[PET-OMat-S (machine-learned potential)] Ta2CN (P3m1, No. 156), neutral nitrogen vacancy defect, 36-atom supercell, referenced to the pure elements: formation energy E_f = 1.9 eV
[WC] CoPt, (110) film, about 11 Å thick, with Pd for the outermost Pt: total magnetic moment per atom = 1.1 Bohr magnetons per atom
[r2SCAN+D3(BJ)] BiSb3Te6 (P1, No. 1), neutral tellurium-on-antimony antisite (site 1 of 3), 30-atom host supercell: average outward relaxation of the first-neighbor shell around the defect = 0.060 Å, largest atomic shift in the host crystal = 0.322 Å
[PBE+D3(BJ)] Hf2PS2Cl (Pm, No. 6), nanosheet, 2L (remark: doubtful): EA = 5.2 eV
[DFT-r2SCAN] (1 1 0) rutile GeO2 surface (P42/mnm, No. 136), slab thickness = 6.3 Å: avg. NN distance r_NN = 1.813 Å, film thickness measured between the outermost atomic centers = 5.835 Å, shortest interatomic contact = 1.777 Å
[DFT (LDA)] ScAlN2 (R-3m), C substituting for N, 1 in 14 (remark: doubtful: it includes the strain energy of another functional's geometry): substitution energy = 4.7 eV
[DFT-PBE] HfGeSi4N8 (I-4, No. 82): average volume per atom = 11 Å³ per atom
[PET-OMAD-S (machine-learned potential)] Au2CdHfSn2 (R3m, No. 160): bulk modulus K = 97 GPa
[DFT-PBEsol] ordered Mg0.5Zn0.5O (P3m1, No. 156): calculated band gap E_g = 1.6 eV [measured: Mg0.5Zn0.5O (alloy): band gap 4.5 eV (film)]
[PW91] (0 0 1) B20 CoSi surface, slab thickness = 6.6 Å: WF = 4.6 eV [measured: CoSi (P213): work function 4.87 eV (polycrystal)]
[HSE06@PBE] SnSi5 (P31m, No. 157), neutral silicon-on-tin antisite, 36-atom host supercell: calculated largest spacing between adjacent energy levels near the Fermi level = 1.014 eV, calculated electronic gap between occupied and empty levels = 1.014 eV
[DFT-r2SCAN] NaHg (Cmcm, No. 63): D(E) averaged from about 0.2 eV below to about 0.2 eV above E_F = 0.378 states/eV per atom
[SevenNet-l3i5 (machine-learned potential)] ordered Mg0.125Zn0.875O (P3m1, No. 156), oxygen-site fluorine (site 7 of 8), 1 out of 24: substitution energy = -0.2 eV
[SevenNet-0 (machine-learned potential)] (0 0 1) IrPt4 surface (I4/m, No. 87), slab thickness = 7.9 Å: surface energy per unit area = 2.0 J/m2
[DFT-r2SCAN] Ru5Rh2 (C2/m, No. 12): D(E) averaged from about 0.4 eV below to about 0.4 eV above E_F = 1.031 states/eV per atom
[HSE06@PBE] 2H-MoTe2 (P63/mmc), sheet, 1 layer: calculated band gap E_g = 1.5 eV [measured: MoTe2 (P63/mmc): optical gap 1.1 eV (monolayer, direct)]
[DFT-PBE] (11-20) W2MoN3 surface (P-6m2, No. 187), slab thickness = 5.7 Å: D(E) averaged from about 0.2 eV below to about 0.2 eV above E_F = 0.385 states/eV per atom
[DFT-PBE] CuAlSe2 (Amm2, No. 38), nanosheet, 3L (remark: doubtful): WF = 4.3 eV
[DFT-PBE] (1 0 0) CoNiSi surface (Pmn21, No. 31), slab thickness = 5.5 Å: surface energy per unit area = 2.3 J/m2
[RPBE] fcc Ir (Fm-3m, No. 225): D(E) averaged from about 0.4 eV below to about 0.4 eV above E_F = 0.933 states/eV per atom
[SCAN] (1 0 0) LiBeAs surface (P4/nmm, No. 129), slab thickness = 7.5 Å: ionization potential = 4.3 eV
[DFT-PBEsol] (0 0 1) FeB-type HfSi surface, slab thickness = 7.8 Å: avg. NN distance r_NN = 2.539 Å, film thickness measured between the outermost atomic centers = 6.786 Å, shortest interatomic contact = 2.412 Å
[HSE06@PBE] ordered Sn0.5Ge0.5S0.25Se0.75 (Pm, No. 6): calculated minimum direct energy gap = 1.317 eV
[DFT-r2SCAN] beta-Si3N4 (P63/m), (0001) surface, 5.8 Å film: ionization potential = 6.4 eV
[TPSS] (11-20) Ga2AlAs2Sb surface (P3m1, No. 156), slab thickness = 10.3 Å (remark: doubtful: it includes the strain energy of another functional's geometry): surface energy per unit area = 0.5 J/m2
[DFT-PBEsol] Hf2Au (I4/mmm), (110) surface, 6.8 Å film: D(E) averaged from about 0.2 eV below to about 0.2 eV above E_F = 1.504 states/eV per atom
[DFT-PBEsol] ordered K2NaAlAs1.5P0.5 (Cm, No. 8) (remark: doubtful: it includes the strain energy of another functional's geometry): formation enthalpy = -0.6 eV atom⁻¹
[DFT-PBEsol] GeSi2N4 (Pm, No. 6): calculated largest spacing between adjacent energy levels near the Fermi level = 3.441 eV, calculated electronic gap between occupied and empty levels = 3.441 eV
[PBE+D2] TiMo (Cmmm): calculated band gap E_g = 0.0 eV
[DFT-r2SCAN] ordered Mg0.75Zn0.25O (Pmmm, No. 47): a = 2.988 Å, b = 4.219 Å, c-axis lattice parameter = 5.968 Å, crystal density = 4.465 g/cc, avg. NN distance r_NN = 2.102 Å, mean interatomic distance between magnesium and its 6 nearest neighbouring atoms = 2.106 Å
[DFT-r2SCAN] (11-20) CoNi surface (P-6m2, No. 187), slab thickness = 8.6 Å: total magnetic moment per atom = 1.3 Bohr magnetons per atom
[DFT-PBEsol] TaZnB4 (Pmmm, No. 47): D(E) averaged from about 0.4 eV below to about 0.4 eV above E_F = 0.166 states/eV per atom